Lu2ZrO5 in P-1, #2, window: 120 400
functional: r²SCAN
scattering efficiency of the strongest Raman line between 120 and 400 cm⁻¹: 19.0 10⁻⁹ per cm and steradian
scattering efficiency of all the Raman lines between 120 and 400 cm⁻¹, longitudinal ones aside: 175.2 10⁻⁹ per cm and steradian
share of the strongest Raman line between 120 and 400 cm⁻¹ in the spectrum's area: 5 %
highest vibration at Γ, without the longitudinal shift: 814 cm⁻¹

Ca2Hf7O16 in R-3, window: 120 400
functional: r²SCAN
scattering efficiency of the strongest Raman line between 120 and 400 cm⁻¹: 48.1 10⁻⁹ per cm and steradian
scattering efficiency of all the Raman lines between 120 and 400 cm⁻¹, longitudinal ones aside: 240.7 10⁻⁹ per cm and steradian
share of the strongest Raman line between 120 and 400 cm⁻¹ in the spectrum's area: 14 %
highest vibration at Γ, without the longitudinal shift: 799 cm⁻¹